First-principles data

With HSE06, we obtain for the nitrogen-on-oxygen substitutional defect in InGaZnO₄ (amorphous, low density, 5.24 g/cm³) (O position with an original first shell of Ga at 1.82 Å, Zn at 1.90 Å and In at 2.11 Å, EC − EF = 0, w.r.t. ½N₂ and ½O₂) (remark: a learned potential made the glass; not checked against measurements, and a related check on crystals missed; a single hole may be bound too weakly; one site in one model) a formation energy in charge state 0 of 4.65 eV. With HSE06, we obtain for the (C_O + C_O) complex in α-quartz SiO₂ in P3₂21, trigonal (charge +1, spin 1/2, about C1 symmetry, nucleus: O with 2 Si at 1.57 to 1.64 Å, 2.87 Å from the atom with the most spin) (remark: this charge is never the stable one) an isotropic hyperfine parameter a for ¹⁷O of -2.97 MHz, an axial component of the ¹⁷O hyperfine tensor, (A∥ − A_iso)/2 of -6.82 MHz, a ¹⁷O NQCC of -4.88 MHz, a η_EFG of 0.45, a local spin population from Voronoi analysis of 0.037 electrons and a net s-electron spin within the atom's projector augmented-wave sphere of 0.001 electrons.